DFT results

We ran HSE06-D3(BJ)//r2SCAN+rVV10 with a ωB97M-V cluster correction on the etch step (*Si)SiH2F + H2O(g) → *SiH + SiH2F(OH)(g) (H2O breaking the last Si-Si back bond) on H/Si(111) at a coverage of one H on every top-layer Si atom (simulation box with 1.15 nm² in-plane area) (remark: not checked against measurements) and found that its adsorption energy E_ads before reaction (negative = exothermic) is -0.18 eV, its reaction energy from separated reactants to separated products is -0.87 eV, its adsorbed product complex energy with respect to the isolated reactants is -1.10 eV and its desorption energy of the gas-phase product is 0.23 eV.
We ran HSE06-D3(BJ)//r2SCAN+rVV10 on the etch step (*O)Si(OH)3 + HCOOH(g) → *OH + Si(OCHO)(OH)3(g) (HCOOH breaking the last Si-O back bond; once the site has reacted with 2 H2O) on amorphous SiO₂ slab terminated with OH at an areal density of 4.1 nm⁻² (reacting Si initially has O nearest neighbors at 1.61, 1.61, 1.63 and 1.65 Å and loses its bond to the one at 1.63 Å, 1.45 nm² cell) (remark: not checked against measurements; one patch of a glass that a learned potential made; one site of one small amorphous model; the surface is metastable, as it has a lower form) and found that its adsorption energy E_ads before reaction (negative = exothermic) is -0.94 eV, its reaction energy from separated reactants to separated products is 0.84 eV, its adsorbed product complex energy with respect to the isolated reactants is -0.42 eV and its desorption energy of the gas-phase product is 1.26 eV.